Computed values

monoclinic C<sub>6</sub>H<sub>13</sub>NO<sub>4</sub> in P2/c was studied in r2SCAN+rVV10, where its m<sub>e</sub>* equals 7.70 m_0. trigonal HfGa<sub>5</sub>Y<sub>3</sub>O<sub>14</sub> in P321 was studied in r²SCAN, where its m<sub>e</sub>* equals 0.42 m_0. orthorhombic CuLaBaSe<sub>3</sub> in Pnma was studied in r2SCAN+rVV10, where its m<sub>e</sub>* equals 0.79 m_0. K2BeSnCl6 in R3 was studied in r2SCAN+rVV10, where its m<sub>e</sub>* equals 1.50 m_0.